Calculated properties

Within RPBE ΔSCF on r2SCAN+rVV10 geometries, a surface Pd atom (bonded to 9 Pd, and to Si of the adsorbate; 0.1 Å above the adsorbate-free surface's top heavy atom) beside the adsorbed product of the step SiMe3(NMe2) → SiMe3* + NMe2* on bare Pd(111) (coverage 0.95 per nm²) (remark: its lab check passed, but had no case like this; the product may have lower forms) is found to have an EB(Pd 3d5/2) (EF = 0, calibrated to one experimental line) of 335.85 eV and a ΔEB(Pd 3d5/2) relative to the substrate line of 0.77 eV.